* TiBr adspecies on the Si termination of C54 TiSi$_{2}$(111): rev-vdW-DF2 shortest bond from adsorbate Ti to surface Si 2.57 Å, shortest bond from adsorbate Ti to surface Ti 2.70 Å, Ti-Br bond length within the adsorbate 2.37 Å